{"compound": "Ba2SrCaO4", "space_group": "P2/m", "method": "r²SCAN+D3(BJ)", "static relative permittivity": 34}
{"compound": "Zn3PI3", "space_group": "Pm", "method": "DFT-r2SCAN", "static relative permittivity": 9}